Cu2GeTe3(121) (Imm2) on top of SnO2(101) (P42/mnm)
functional: r²SCAN+rVV10
shortest distance across: 1.83 Å
interface dipole: -1.30 eV

TiN(100)/1L antimonene
functional: r²SCAN+rVV10
unrelaxed work of separation: 0.609 J/m²
spacing: 3.09 Å
work function of the contact: 2.822 eV
change of vacuum level on adding the sheet: 0.920 eV

YScO3(110) (Pnma) on top of AlGaN2(100) (Pmc21) [wurtzite (11-20)]
functional: r²SCAN+rVV10
work of separation: 2.66 J/m²
shortest distance across: 1.77 Å
interface dipole: -1.96 eV

InGaN2(100) (Pmc21) [wurtzite (11-20)] on top of SiB3(110) (Imma)
functional: r²SCAN+rVV10
work of separation: 2.85 J/m²
shortest distance across: 1.42 Å
interface dipole: -0.42 eV

Pd3S(110) (Cmcm) on top of K3Bi(10-10) (P63/mmc)
functional: r²SCAN+rVV10
shortest distance across: 2.71 Å
interface dipole: 2.93 eV

Cmcm LaRh(010) on Fm-3m Rh(110)
functional: r²SCAN+rVV10
work of separation: 3.56 J/m²
shortest distance across: 2.79 Å
contact potential: -1.86 eV

SrNbO3(100) (Pnma) on top of Nb(110) (Im-3m)
functional: r²SCAN+rVV10
work of separation: 2.53 J/m²
shortest distance across: 2.07 Å
contact potential: -1.89 eV

NiGe(001) contact to Ge(001) with gallium substituted for germanium at the interface, 1.03×10¹⁴ cm⁻²
functional: r²SCAN
remark: the Fermi level reaches a band edge; an idealized interface; this method failed its lab check
electron barrier: 0.37 eV
hole barrier: -0.02 eV